DFT results

As dangling bond (backed by one Al, one Ga and one In) with added SH near the interface of Al2O3 on As-terminated In0.5Ga0.5As(001), 0.8 Å into the In0.5Ga0.5As from interface 2, the lower As-terminated (001) face of In0.5Ga0.5As against Al2O3 by HSE06 hybrid DFT (remark: one site in one model; shallow levels aren't counted; a lower structure may be missing; the passivant also bonds to other atoms; includes a wider rearrangement of the stack; a nearby site is lower; a lower state of another sort isn't counted) → stable charge across the gap of In0.5Ga0.5As 0.00 e